Crystal & Space group & Functional & ΔHf [eV/atom] \\
\hline
In4SbP3 & P-43m & r2SCAN & -0.29 \\